DFT results

Formula & Space group & Theory & Surface energy [J/m2] \\
\hline
LiRh$_2$As(111) surface & Fm$\bar{3}$m, cubic & r²SCAN & 1.09 \\